DFT results

At the r²SCAN level, LaLuB12 [Fm-3m] (remark: doubtful: the cell and its end members may not have kept one structure) shows an energy of mixing from LuB6 and LaB6 in the Pm-3m structure of 4.008 meV/atom.